Calculated properties

ZrPS in Immm, No. 71 | r²SCAN | mean atomic volume 18.1 Å³/atom
UTlSe2Cl in P21/m, No. 11 | r2SCAN+rVV10 | U–Cl nearest-neighbor distance 2.58 angstrom | U–Se nearest-neighbor distance 2.80 angstrom | Tl–Se nearest-neighbor distance 3.23 angstrom
PdYSrSe3 in Cmcm, No. 63 | r²SCAN | D(EF) 0.64 per eV per atom
SrAl12 in I4/mmm | r²SCAN | rigidity modulus 32.2 GPa | Young's modulus E 84.4 GPa | Poisson's ratio ν 0.31 | density 2.90 g/cm³ | hydrostatic bulk modulus 73.9 GPa | elastic anisotropy (universal index) 0.30
ZnCa2Sr in P4mm, No. 99 | r²SCAN | Ca–Zn nearest-neighbor distance 3.18 angstrom | Sr–Zn nearest-neighbor distance 3.37 angstrom | distance between nearest calcium atoms 3.85 angstrom
C8H6Cl2CuN2 in C2/m, No. 12 | r2SCAN+rVV10 | incompressibility 23 GPa
ZnB2O4 in C2/c, No. 15 | r²SCAN | elastic tensor component C44 137 GPa | elastic tensor component C55 74.8 GPa | elastic tensor component C66 39.7 GPa | elastic tensor component C15 -25.8 GPa | elastic tensor component C25 -64.5 GPa | elastic tensor component C35 -66.6 GPa
GaPtRhTi in I-4m2, No. 119 | r²SCAN | volume-normalised absorption cross-section of a small spherical particle in water over 400–700 nm 8.0 μm²/μm³ | volume-normalised absorption cross-section of a small spherical particle in water over 700–1350 nm 4.0 μm²/μm³